K2NiGaF7 in Imma by PBE+U -> largest local spin magnetic moment μ$_{spin}$ 1.850 μB